Computed values

We ran r2SCAN on HSE06 geometries on a Zn–Be defect pair (Zn_Al–Be_Al) in wurtzite aluminum nitride (charge -1, spin 1/2, about Cs symmetry, nucleus: N with 3 Al at 1.85 to 1.86 Å and 1 Zn at 1.96 Å, 3.32 Å from the atom with the most spin) and found that its quadrupole coupling eQVzz/h of ¹⁴N is 0.90 MHz and its net spin on the atom (in its Voronoi cell) is 0.040 electrons.
When a BaTiO3-based perovskite alloy with 3 Nd on the Ba sublattice and 3 Al on the Ti sublattice per 8 formula units (one quasi-random cell, stress-free, space group P1, pseudocubic axes a ≤ b ≤ c) is calculated with DFT-PBEsol (remark: not checked against measurements; includes local shifts around the defects), the mean polar displacement of Ti along a is 0.025 Å, the mean polar displacement of Ti along b is 0.006 Å and the mean polar displacement of Ti along c is 0.044 Å.
We ran r2SCAN+rVV10 on ZrO2 (Pca2₁) doped with Ti at 12.5% of the cation sublattice ((001) film at +2% biaxial strain, one quasi-random Zr28Ti4O64 cell, uniform polarization reversal with the polar and spacer layers swapping roles) and found that its volume per cation site (at the transition state) is 34.47 Å³ and its calculated band gap (at the transition state) is 3.46 eV.
When an isolated Zr adatom at the A-type step (square microfacet) of Ir(111) is calculated with transition-state theory on RPBE with r2SCAN+rVV10's prefactor (remark: the same calculation in r2SCAN+rVV10 missed its lab check on barriers), the rate per path of hopping along the step's foot (25 °C) is 380 s⁻¹, the rate per path of hopping along the step's foot (100 °C) is 38000 s⁻¹, the rate per path of hopping along the step's foot (250 °C) is 7.2e+06 s⁻¹ and the rate per path of hopping along the step's foot (400 °C) is 1.3e+08 s⁻¹.
When an O atom (bonded to 1 In and 3 Zn; 2.61 Å from the defect) at an O vacancy holding two H (charge +2; as one H on metal and a hydroxyl; the missing O was bonded to 2 In and 1 Ga; nearest metals Ga at 1.8 Å, In at 2.3 Å, In at 2.4 Å, Zn at 3.4 Å and Zn at 3.7 Å) in a-InGaZnO (In:Ga:Zn = 5:1:6) is calculated with LAK on r2SCAN geometries (remark: such values missed their lab check; a learned potential made the glass; the sign means little, as η is near 1), the quadrupole coupling C_Q of ¹⁷O is 3.72 MHz.
We ran r2SCAN+rVV10 on the band of the twist of NH2 bonded to N and Ru (mixed with the bend of NH bonded to N and Ru; rock of NH2 bonded to N and Ru; one mode per cell) at the reacting site after the step O-Ru(EtCp)* + N2H4 → O-Ru(NHNH2)* + EtCpH (earlier: Ru(EtCp)(dmpd) binds at O-H and loses dmpd as Hdmpd; dmpd = 2,4-dimethylpentadienyl) on (101) surface of α-cristobalite SiO2 with 4.9 Q³ silanols/nm² (1.6 nm² cell) (remark: the product may have lower forms) and found that its share of the named motion in the band is 41 %.
We ran HSE06 on r2SCAN geometries on an O atom (bonded to 1 In and 2 Ga; 3.64 Å from the defect) at interstitial H (charge -1; as H on metal; nearest metals In at 1.8 Å, In at 2.0 Å, Ga at 2.4 Å, Ga at 3.3 Å and Ga at 3.6 Å) in amorphous In-Ga oxide (In:Ga = 2:1) (remark: such values missed their lab check; a learned potential made the glass; usually not the lowest form at this charge) and found that its quadrupole coupling C_Q of ¹⁷O is 2.97 MHz.
We ran PBE0-D4//rev-vdW-DF2 on solid Os(cod)(C7H5F3) (C7H5F3 has SMILES FC(F)(F)c1ccccc1) (molecular crystal, space group P212121, 4 formula units per primitive cell, hypothetical packing copied from the Ru analogue) (remark: the same calculation in rev-vdW-DF2 missed its lab check on differences between like compounds) and found that its static sublimation energy (no vibrations) is 97.2 kJ/mol, its sublimation enthalpy at 298 K (estimated as the static energy minus 2RT) is 92.2 kJ/mol and its D4 dispersion part of the static sublimation energy is 106.1 kJ/mol.
When Si–Si bond oxidation by H2O2 in water (Si(OH)3-Si(SiH3)(GeH3)2 cluster model of SiGe) (3 further explicit waters, etchant at 1 mol/L, multistep oxidation) is calculated with r2SCAN-D4/SMD//B3LYP-D4 (remark: this method missed its lab check), the Gibbs energy of the reactant complex relative to the separated reactants (25 °C) is 6.8 kJ/mol, the Gibbs energy of the first transition state relative to the separated reactants (Si-O forms and H transfer, 25 °C) is 55.5 kJ/mol, the Gibbs energy of the intermediate relative to the separated reactants (adduct, 25 °C) is 53.7 kJ/mol, the Gibbs energy of the second transition state relative to the separated reactants (Si-O forms, Si-Si breaks, O-O breaks and 2 H transfers, 25 °C) is 50.6 kJ/mol and the Gibbs energy of the product complex relative to the separated reactants (25 °C) is -499.7 kJ/mol.
When the band of the C-C stretch of CH bonded to two C and Ru (mixed with the bend of CH bonded to two C and Ru; the highest in wavenumber of 4 such; 4 modes per cell) at the reacting site after the step RuCp2 → C10H9Ru* + H* (RuCp2 dissociates at a C-H bond of a ring) on clean (0001) surface of ruthenium (1.0 nm² cell) is calculated with rev-vdW-DF2 (remark: such values missed their lab check in r2SCAN+rVV10; the product may have lower forms), the harmonic wavenumber (intensity-weighted mean) is 1351 cm-1.
We ran B3LYP-D4/C-PCM with no outer waters on [Sn(C3H2O4)2]2− in water (seesaw, singlet, ligand bound by 4 carboxyl O; ligand, in any protonation state: malonate) and found that its highest harmonic wavenumber is 3164 cm-1.
When interstitial Au in zinc-blende GaP (F-43m) (in the lowest form on its migration path) is calculated with hybrid DFT (HSE06) (remark: a rival form or path lies close; not checked against measurements), the relaxation volume (charge +1, Fermi level at the valence band top) is 23.7 Å³ and the relaxation volume (charge +1, Fermi level at the conduction band bottom) is 20.5 Å³.
We ran hybrid DFT (HSE06) on Ta on Hf's site next to interstitial N in monoclinic HfO2 (P21/c) (charge +1, spin 1/2, about C1 symmetry, nucleus: N with 1 O at 1.34 Å, 1 Ta at 2.10 Å and 2 Hf at 2.20 to 2.44 Å, part of the defect and with the most spin) (remark: this charge is never the stable one) and found that its principal ¹⁴N hyperfine value (smallest in size) is -10.4 MHz, its principal ¹⁴N hyperfine value (middle in size) is -13.2 MHz, its principal ¹⁴N hyperfine value (largest in size) is 75.8 MHz and its core-polarization part of the isotropic ¹⁴N hyperfine coupling is -29.2 MHz.
When a Sn atom occupying a Ga lattice site in ordered Ga0.5Al0.5Sb (P-4m2, No. 115) (an ordered alloy) is calculated with HSE06 + a hydrogenic model with r2SCAN's band mass (remark: spin-orbit coupling matters here, and is left out; not converged with the cell's size; this method missed its lab check), the transition level above valence band (+1/0) is 1.08 eV and the transition level below conduction band (+1/0) is 0.01 eV.
We ran rev-vdW-DF2//r2SCAN+rVV10 on the etch step CCl4(g) → CCl3 (on 2 Ti) + Cl (on 1 Ti), where the CCl3 is held only through its Cl, with no bond from its C to the surface (CCl4 breaking its C-Cl bond) on bare (100) facet of TiC (1.21 nm² cell) (remark: not checked against measurements) and found that its activation barrier (from the adsorbed state) is 0.37 eV, its transition-state energy (relative to the separated reactants) is -0.26 eV, its reverse barrier is 0.04 eV and its overall barrier (largest rise from any state to a later one) is 0.37 eV.
We ran HISS on a Bi atom occupying a La lattice site in A-type lanthanum oxide (net spin 0 μB at charge +2 and 1 μB at charge +1) (remark: one charge is never the lowest (negative U); such values missed their lab check) and found that its relaxation energy (charge +2, from the geometry of charge +1) is 2.23 eV and its relaxation energy (charge +1, from the geometry of charge +2) is 1.80 eV.
When a Zn atom (bonded to 3 O at 1.82 to 1.96 Å) in Ga-Zn-O in the amorphous phase (Ga:Zn at. ratio 1:5) (defect-free, quenched sample 7) is calculated with LAK on r2SCAN geometries (remark: such values missed their lab check; a learned potential made the glass), the quadrupole coupling C_Q of ⁶⁷Zn is 55.4 MHz.
We ran harmonic transition-state theory on optB88-vdW//rev-vdW-DF2 on IrCl(CO)3* dissociation to Ir(CO)3* + Cl* on the Al/Ir termination of IrAl(110), Cl-precovered at 5.9 nm⁻² (1.02 nm² cell) (remark: the same calculation in rev-vdW-DF2 missed its lab check on clean surfaces' barriers; the layer rearranges into a higher form than its reference, and a lower one may exist; an adsorbed state may be short-lived; the barrier may be far too high, as the top wasn't joined to the reactant; no saddle, as the path falls straight to the products; may be too fast, as any rise to the separated fragments isn't counted) and found that its log10 of the forward rate constant in s⁻¹ (200 °C) is 6.6, its log10 of the forward rate constant in s⁻¹ (300 °C) is 7.8 and its log10 of the forward rate constant in s⁻¹ (400 °C) is 8.6.
When the reaction CH3C(CH3)O* + O* → CH3C(CH2)O* + OH* on the W(110) surface is calculated with rev-vdW-DF2 (remark: not checked against measurements), the reaction energy (each species adsorbed separately) is 0.56 eV.
When the gas-phase reaction Hf(N(CH3)2)3Cp + HOSiH2OSiH2OH → Hf(OSiH2OSiH2OH)(N(CH3)2)2Cp + HN(CH3)2 (path: direct proton transfer from the second OH; second reactant: a molecular model of a pair of neighbouring silanols; surface modeled: silica) is calculated with transition-state theory with Eckart tunneling on r2SCAN-D4//ωB97X-D3(BJ) (remark: not checked against measurements; overstated, as the saddle lies below the reactants), the log10 of the rate constant in cm³ molecule⁻¹ s⁻¹ (100 °C, high-pressure limit) is -11.4, the log10 of the rate constant in cm³ molecule⁻¹ s⁻¹ (200 °C, high-pressure limit) is -12.9, the log10 of the rate constant in cm³ molecule⁻¹ s⁻¹ (300 °C, high-pressure limit) is -13.8 and the log10 of the rate constant in cm³ molecule⁻¹ s⁻¹ (400 °C, high-pressure limit) is -14.5.
When *SiCl2F → *SiClF + *Cl on the Si/Ti-terminated Ti5Si3(0001) facet is calculated with rev-vdW-DF2 (remark: this method missed its lab check; the program warned about an electronic state), the activation barrier from the adsorbed reactant is 0.74 eV.
When a Si atom (bonded to H and 3 C) of intact adsorbed SiHMe3 on bare Si0.5Ge0.5(100), with buckled dimers (p(2×2)) (coverage 0.82 per nm²) is calculated with r2SCAN+rVV10 (remark: one random arrangement of the alloy), the bond length Si-H is 1.58 Å, the bond length Si-C is 1.85 Å and the height above the adsorbate-free surface's top heavy atom is 2.2 Å.
When CH3CHCH* → CH3CCH* + H* on the Si-terminated Mo5Si3(110) surface is calculated with harmonic transition-state theory on r2SCAN+rVV10//rev-vdW-DF2 (remark: the same calculation in rev-vdW-DF2 missed its lab check on barriers), the log10 of the forward rate constant in s⁻¹ (200 °C) is 7.4, the log10 of the forward rate constant in s⁻¹ (300 °C) is 8.3, the log10 of the forward rate constant in s⁻¹ (400 °C) is 9.0 and the log10 of the backward rate constant in s⁻¹ (300 °C, per site at unit coverages) is 3.2.
When SiH3N(CH3)2 adsorbed on Si-terminated TaSi2(10-12) precovered with 3.9 N(CH3)2 per nm² (1.53 nm² cell) is calculated with r2SCAN+rVV10//rev-vdW-DF2 (remark: the same calculation in rev-vdW-DF2 missed its lab check on clean surfaces; an adsorbed state may be short-lived; it may split as it lands; it binds differently on the clean surface), the change in adsorption energy from the clean surface (positive if weaker) is 1.41 eV.
When interstitial Cr in ordered GeSe0.25S0.75 (P-1, No. 2) (an ordered alloy, in the growth that favours it most, with chemical potentials relative to the elements of -1.76 eV for Cr) is calculated with r2SCAN+rVV10 with HSE06 band edges (remark: a lower state may be missing; an unsure finite-size correction; not checked against measurements), the formation energy with Fermi level at valence band top (charge +4) is 1.77 eV.
When the reaction OH* + phenol → OPh* + H2O (surface group's replacement) on hydroxylated anatase TiO2(001), with 4.7 terminal OH per nm² (1.28 nm² cell) is calculated with r2SCAN+rVV10, the length of the new Ti-O bond in the product is 1.86 Å.
We ran rev-vdW-DF2 on the band of the scissor of NH2 bonded to Hf and Si (one mode per cell) at the reacting site after the step N-H* + Hf(NEtMe)4 → N-Hf(NEtMe)3* + HNEtMe on Si(100)-(2×1), with one NH2 and one H on each dimer, and every NH2 on the same side of the row (1.2 nm² cell) (remark: the product may have lower forms) and found that its harmonic wavenumber is 1524 cm-1.
When the gas-phase dissociative electron attachment e⁻ + MnCp(C2H4)(CO)2 → Mn(C2H4)(CO)2⁻ + Cp is calculated with r2SCAN-D4//ωB97X-D3(BJ) (remark: not checked against measurements; the double hybrid and the other functionals disagree), the thermochemical threshold energy at 0 K is 2.48 eV.
We ran RPBE//rev-vdW-DF2 on Zr(CH3O)(CH3) adsorbed on Si-terminated ZrSi2(021) (axes c < a < b) (remark: the same calculation in rev-vdW-DF2 missed its lab check) and found that its formation energy (against Zr(s), CH4(g), H2O(g) and H2(g)) is -0.06 eV.
When BAs (F-43m) with Si on 3.12% of the As sites (1.1×10²¹ cm⁻³) (periodic array of neutral dopants, at the undoped r2SCAN lattice, no spin-orbit coupling) is calculated with LAK on r2SCAN geometries (remark: the same calculation in HSE06 missed its lab check), the calculated change in the band gap (undoped host with as many holes in jellium) is 0.018 eV, the optical effective mass (undoped host with as many holes in jellium) is 0.358 m_e and the unscreened plasma energy (undoped host with as many holes in jellium) is 2.10 eV.
We ran ωB97M-V/SMD//B3LYP-D4 on the first intermediate in the aqueous oxidation of the Si-As bond of SiH2(OH)-AsH2 (a cluster model of arsenic-doped silicon) by H2O2 with F⁻ (3 further explicit waters, etchant at 1 mol/L, its parts already together, multistep oxidation; at this point: adduct) and found that its Si-As Wiberg bond order (bond to the leaving group) is 0.62, its intrinsic atomic orbital charge on the central Si is 1.19 e, its intrinsic atomic orbital charge on the leaving As is -0.34 e and its Si-F Wiberg bond order (new bond) is 0.44.
When Ge on Al's site next to Mg on Al's site in α-Al2O3 (R-3c) (charge +1, spin 1/2, about C1 symmetry, nucleus: Mg with 6 O at 1.93 to 2.11 Å, part of the defect, 2.01 Å from the atom with the most spin) is calculated with PBEsol on HSE06 geometries (remark: HSE06, which gave the structure, may spread the hole too far), the net spin on the atom (in its Voronoi cell) is 0.001 electrons.